DFT results

Within r²SCAN, tetragonal ordered Cs₀.₂₅Rb₀.₂₅K₀.₅NbO₃ (I4/mmm) is found to have a calculated bandgap energy of 1.86 eV.